When D022-MgAl3 is calculated with HISS, the computed bandgap is 0.00 eV.
We ran WC on Sn3SiO8 (P-4m2) (2.5 GPa) and found that its computed bandgap is 1.24 eV.
When TaMo7 (P4/mmm) is calculated with PBEsol, the computed bandgap is 0.00 eV.
When A15 Nb3Sn (Pm-3n) (uniaxially strained by +1.6% along [001]) is calculated with WC, the computed bandgap is 0.00 eV. As measured, unstrained Nb3Sn (A15, Pm-3n) has a band gap of 0 eV (a metal, no gap).
When CuAg3Si2Se6 (P1) (0.5 GPa) is calculated with HSE06, the computed bandgap is 1.59 eV.
We ran HSE06+D3(BJ) on InGaI6 (C2) and found that its computed bandgap is 1.90 eV.
We ran r2SCAN on ZrNbVW (F-43m) (in the TiNbVW lattice) and found that its computed bandgap is 0.00 eV.
We ran MS-PBEl on NbAu2 (P6/mmm) (8 GPa) and found that its computed bandgap is 0.00 eV.
We ran vdW-DF3-opt1 on YNiGe2 (Amm2) and found that its computed bandgap is 0.00 eV.
We ran r²SCANh on SrZrN2 (R-3m) and found that its computed bandgap is 1.12 eV.
When CuAu-type InGaP2 is calculated with MS2, the computed bandgap is 1.40 eV. In experiments on Ga0.5In0.5P (alloy, F-43m), the band gap is 1.92 eV (298 K, totally disordered alloy, near 1:1 Ga:In).
When NbPO5 (P4/nmm) is calculated with PBEsol, the computed bandgap is 3.28 eV.
We ran PBEsol on Ta3W2Co (P4/mmm) and found that its computed bandgap is 0.00 eV.
When ZnGeS2 (P3m1) is calculated with HSE06, the computed bandgap is 2.03 eV.
When Co2AlGe (P4/mmm) (in the Co2AlSi lattice) is calculated with PBEsol, the computed bandgap is 0.00 eV.
We ran LDA (VWN) on Bi2S2Se (R-3m) and found that its computed bandgap is 0.66 eV.
We ran HSE06 on BaAl2Si2 (P-3m1) and found that its computed bandgap is 0.00 eV.
We ran r2SCAN on SrSiF6 (R-3) (on the lattice of CaSiF6) and found that its computed bandgap is 8.53 eV.
We ran optB88-vdW on BaPd2Sn2 (C2/m) (+2.4% strain along the [100] axis, no transverse cell relaxation) and found that its computed bandgap is 0.00 eV.
We ran HISS on HfFeIrAl (F-43m) and found that its computed bandgap is 2.07 eV.
When In2Al3As5 (I-4m2) is calculated with HSE06, the computed bandgap is 1.73 eV.
We ran PBEsol on YTlSe2 (P6_3/mmc) and found that its computed bandgap is 1.06 eV.
When NaLi2Sb (Amm2) is calculated with CAM-B3LYP, the computed bandgap is 3.33 eV.
We ran vdW-DF2 on MnHfF6 (P-1) and found that its computed bandgap is 2.32 eV.